DFT results

Compound & Symmetry & System & Method & Remark & net spin magnetisation per cell [μB] & Largest single-site spin moment (m$_{max}$) [μB] \\
\hline
TeAsI & C2/m & neutral As vacancy, 36-atom cell & r²SCAN+D3(BJ)-ATM & doubtful: the moment doesn't fit the electron count, so bands are partly filled on this k-mesh & 0.753 & 0.313 \\